DFT results

Compound  Space group  Theory  Remark  Energy of mixing from Zr3S2Se4 and Zr3S2Te4 in the R3 structure [meV/atom]
Zr₃S₂Te₂Se₂  P1, #1  SOGGA11  doubtful: it includes the strain energy of another functional's geometry  -5.829
Zr3S2Te3Se  P1  SOGGA11  doubtful: it includes the strain energy of another functional's geometry  -1.215